Computed values

Task: estimate the optB88-vdW//rev-vdW-DF2 result for SiHCl3 adsorbed on Ir(111) (remark: the same calculation in rev-vdW-DF2 missed its lab check; some starts fell apart, so it may be short-lived).
Answer: ΔE$_{ads}$ (negative for stable adsorption) -0.57 eV and E$_{form}$ (ref. HCl(g), SiH$_4$(g), H$_2$(g)) -3.07 eV

Task: estimate the harmonic transition-state theory on r²SCAN+rVV10//rev-vdW-DF2 result for BBB* → B2* + B* on Ru(0001) (remark: the same calculation in rev-vdW-DF2 missed its lab check on barriers).
Answer: log10 of the forward rate coefficient in s⁻¹ at 200 °C 4.0, log10 of the forward rate coefficient in s⁻¹ at 300 °C 5.6, log10 of the forward rate coefficient in s⁻¹ at 400 °C 6.7 and log10 of the backward rate constant in site⁻¹ s⁻¹ at 300 °C and unit coverages 8.6

Q: What does r²SCAN + Kubo-Greenwood on PBEsol geometries give for randomly distributed Si vacancies in dinickel silicide (Pnma) (Si-site fraction 36%, overall site fraction 12.0/100, no phonons, direction-averaged) (remark: not checked against measurements; the lattice partly rebuilt itself on relaxing; not fully relaxed)?
A: The residual resistivity ρ$_0$ is 105 μΩ·cm and the concentration-normalised residual resistivity of the defects is 8.8 μΩ cm per % of sites.

Task: estimate the optB88-vdW//rev-vdW-DF2 result for Al(N(CH3)2)3I adsorbed on Al-terminated θ-CuAl2(001) (remark: the same calculation in rev-vdW-DF2 missed its lab check).
Answer: E$_{form}$ (ref. Al(s), CH$_4$(g), NH$_3$(g), HI(g), H$_2$(g)) -0.08 eV

Task: estimate the r²SCAN+rVV10//rev-vdW-DF2 result for the dissociation step *Rh(CH$_2$CHCH$_2$)(CO)$_2$ → *Rh(CO)$_2$ + *CH$_2$CHCH$_2$ on the (111) facet of Rh (remark: this method puts whole depositions too far uphill; the slab's lower magnetic state isn't used).
Answer: reaction energy at infinite separation of the adsorbed species -0.30 eV

Q: What does RPBE + dilute-defect thermodynamics give for Ti on Al's site in Al2Ti (Cmmm) (the 2d Al site, with the a axis shorter than b) (remark: not checked against measurements; it's magnetic in only some functionals)?
A: The E$_f$,eff (low T, stoichiometric composition) is 1.25 eV.

Task: estimate the DD-r²SCAN result for La on Hf's site in monoclinic HfO2 (P21/c) (net spin 3 μB at charge +2 and 2 μB at charge +1) (remark: the same atoms are lower as another defect; the host also self-traps holes; such values missed their lab check).
Answer: vertical photoionization energy for hole emission from charge state +2 2.10 eV

Task: estimate the scalar-relativistic LDA result for an isolated pair of neutral Zn and Ge atoms (lowest electronic state found, relative to the separate atoms) (remark: not checked against measurements).
Answer: two-body interaction energy at 1.2 Å separation 37.74 eV, two-body interaction energy at 1.3 Å separation 23.53 eV, two-body interaction energy at 1.4 Å separation 14.56 eV, two-body interaction energy at 1.5 Å separation 8.775 eV, two-body interaction energy at 1.6 Å separation 5.005 eV and two-body interaction energy at 1.8 Å separation 0.947 eV

Q: What does ωB97M(2)//PBE0-D3(BJ) give for the gas-phase reaction [La(nPr)3]2 → 2 La(nPr)3 (remark: not checked against measurements)?
A: The dissociation enthalpy at 298 K is 196.2 kJ/mol.

Q: What does PBEsol on HSE06 geometries give for N on Si's site next to Zn on Si's site in diamond cubic Si (Fd-3m) (charge 0, spin 1/2, about Cs symmetry, nucleus: Si with 3 Si at 2.32 to 2.36 Å and 1 Zn at 2.48 Å, with the most spin, mean of 2 alike)?
A: The Voronoi atomic spin population ρ is 0.109 electrons.

Task: estimate the r²SCAN with HSE06 band edges result for As$_\text{i}$ in indium gallium zinc oxide (R3m) (at the chemical-potential limit giving the lowest formation energy, Δμ(As) = 0 eV (elemental reference)) (remark: a lower state may be missing; not converged with the cell's size; an unsure finite-size correction; not checked against measurements).
Answer: formation energy at the VBM for charge state +4 -3.39 eV

Task: estimate the r²SCAN ΔSCF on HSE06 geometries result for an Al atom (bonded to 3 O at 1.80 to 1.88 Å and 1 C at 1.99 Å; 3.1 Å from the defect's centre; 0.9 Å into the amorphous Al2O3 from the interface at the C face (000-1) of 4H-SiC) at a C dangling bond (backed by three Si) (charge 0; spin moment 1 μB; 1.1 Å into the 4H-SiC from the interface at the C face (000-1) of 4H-SiC) in a stack of Al$_2$O$_3$/4H-SiC(0001) (remark: atoms' shifts narrowly missed their lab check; one small model of the interface; the mean of any spin-split line; the frozen core made Al's shifts 12% off in test molecules).
Answer: Al 2p chemical shift relative to the same atom in the absence of the defect -0.06 eV